{"compound": "hexagonal Ga3 Ni6 Ta2 V1", "space_group": "P63/mmc, hexagonal", "method": "r2SCAN", "bulk modulus [GPa]": 195}
{"compound": "ScRu2Ge", "space_group": "Fm-3m", "method": "r2SCAN", "bulk modulus [GPa]": 200}
{"compound": "AmCo2", "space_group": "I41/amd", "method": "r2SCAN", "bulk modulus [GPa]": 104}
{"compound": "orthorhombic Ba1 S1 Se2 Zr1", "space_group": "Pnma, orthorhombic", "method": "r²SCAN+rVV10", "bulk modulus [GPa]": 54}